Computed values

CdNa2STe in P3m1, trigonal, strained +3.38% in shear between [1-100] and [0001] / SOGGA / softest optical mode frequency at q = 0 (negative if unstable): 77.93 1/cm
F6In2Ti in C2/m, monoclinic / DFT (r2SCAN) (remark: doubtful: it relaxed to a cell whose proportions differ from the given one's by over 8%) / static dielectric constant: 25.7
KO3Ta in Amm2, orthorhombic / SOGGA11-X / calculated band gap: 5.63 eV [experiment: KO3Ta (perovskite, Pm-3m): band gap 3.5 eV (approximate)]
NaBa2TlI6 in R3 / DFT (r2SCAN) / volume: 49.2 Å3/atom